formula, space group, functional, remark, formation enthalpy [eV/atom], measured
In2GaAlN4, P3m1, BEEF-vdW, -, -0.3, -
Be2CsBO3F2, R32, DFT (PBEsol), -, -2.9, -
Ga2B2AsBi3, C2, SevenNet-0 (machine-learned potential), doubtful: it relaxed to a cell whose proportions differ from the given one's by over 8%, 0.3, -
TiHf3C4, Pmmm, HSE06 hybrid DFT, doubtful: it includes the strain energy of another functional's geometry, -1.0, -
BeCdSe2, Cm, DFT (PBEsol), -, -0.6, -
Ti2Nb2GeSi, P4mm, r2SCAN meta-GGA, -, -0.6, -
ZnSc2La, P4mm, AM05, -, -0.1, -
Ir2CaBaN2, P-4m2, HSE06 hybrid DFT, doubtful: it includes the strain energy of another functional's geometry, -0.6, -
Sn7Ge, I-42m, PET-OMAD-S (machine-learned potential), -, 0.0, -
SnIrNb6, Pm-3, r2SCAN+SOC, -, -0.3, -
VSi2, Fddd, rSCAN, doubtful: it includes the strain energy of another functional's geometry, -0.4, VSi2 (P6222): formation enthalpy = -125.52 kJ/mol (298 K)
Ti3HfC2N2, P4/mmm, DFT (PBEsol), -, -1.4, -